Calculated properties

| compound | system | functional | remark | fragment rise at 13.3 fs [Å] | fragment rise at 26.8 fs [Å] | fragment rise at 41.8 fs [Å] | fragment rise at 59.8 fs [Å] | fragment rise at 80.8 fs [Å] | fragment rise at 107.8 fs [Å] |
|---|---|---|---|---|---|---|---|---|---|
| hydroxylated monoclinic HfO2(001), with 7.6 bridging OH per nm², then modified (OH replaced by Cl: 0.9 per nm²) | recoil ejection of HfCl from the surface, single trajectory, E_recoil = 18.21 eV, HfCl with its bridging ligands kicked collectively along the outward normal, 5 Hf–O + 1 Cl–Hf bonds to the surface, Hf depth 1.80 Å below the top atom, cell area 1.06 nm², 0 K, leaving fragment = kicked atoms + ligands still attached − any lost | r2SCAN molecular dynamics | may be off, as the trajectory didn't conserve energy well | 0.53 | 1.02 | 1.51 | 2.02 | 2.52 | 3.00 |